DFT results

At the PBE level, cubic Co₃NiSi₈ (Pm-3m) (at 16 gigapascals) shows a volume of 11.9 Å³/atom.
At the PET-MAD-S 1.6 (machine-learned potential) level, hexagonal GeMgSb₂Zn (P-6m2) shows an energy of formation of -0.01 eV/atom.
At the MACE-MPA-0 (machine-learned potential) level, orthorhombic ordered WGe₀.₅Si₁.₅ (Amm2) (+2% [100] uniaxial strain, lateral dimensions fixed) shows an energy relative to the unstrained cell of 9.288 meV/atom and a uniaxial stress, positive in tension of 10.44 GPa.
According to PBE, monoclinic CoNa₂O₄Ru (C2/m) (+1.6% isotropic strain within the (100) plane) has a density of states within about 0.2 eV of the Fermi level of 0.634 states/eV per atom, a spin polarisation near the Fermi level of -75.15 %, a largest spin moment on one atom of 2.566 μB, an energy relative to the unstrained cell of 3.979 meV/atom and a mean in-plane stress, positive in tension of 3.327 GPa.
At the SevenNet-l3i5 (machine-learned potential) level, tetragonal Ba₂O₆SbSc (P4/mmm) shows a volume of 14.5 Å³/atom.
According to PET-OMat-S (machine-learned potential), monoclinic ordered Al₂.₅In₁.₅PSb₂Bi (Cm) (remark: without LO-TO splitting) has a top optical phonon of 334 cm-1.
According to SevenNet-0 (machine-learned potential), PdCo2Si6 (P-3m1) has a volume of 13.9 Å³/atom.
At the GW (G0W0@PBE) level, cubic barium titanate (Pm-3m) (+2.4% isotropic strain within the (001) plane) shows a calculated smallest direct gap of 2.976 eV. In experiments on unstrained BaTiO3 (Pm-3m), the band gap is 3.41 eV (thermal gap from high-temperature equilibrium conductivity (above 600 C), conductivity minimum vs PO2).
At the PBEsol level, tetragonal CdCu (P4mm) shows a density of states within about 0.2 eV of the Fermi level of 0.282 states/eV per atom.
According to SevenNet-0 (machine-learned potential), Sc3GaN4 (P4/mmm) (on the lattice of Sc3InN4) has an elastic constant C44 of 120.9 GPa, a Poisson's ratio (Hill average) of 0.243, a longitudinal speed of sound in a polycrystal of 8.046 km/s, a transverse speed of sound in a polycrystal of 4.685 km/s and an elastic Debye temperature of 679.2 K.
At the PBE level, orthorhombic ordered Sc₀.₅Ga₀.₅N (Pna2₁) shows a mean electron mass of 0.60 m_e.
According to PBEsol, MoP (I41md) (on the lattice of TaP) has an elastic constant C13 of 100.5 GPa, an elastic constant C33 of 241.1 GPa, an elastic constant C44 of 97.09 GPa, a Poisson's ratio (Hill average) of 0.242, a longitudinal speed of sound in a polycrystal of 6.530 km/s and a transverse speed of sound in a polycrystal of 3.807 km/s.